First-principles data

scission of surface-bound CH$_{3}$CO into surface-bound CH$_{3}$ and CO on Mo(321); optB88-vdW//rev-vdW-DF2 (remark: not checked against measurements); reaction energy with each species adsorbed separately -0.37 eV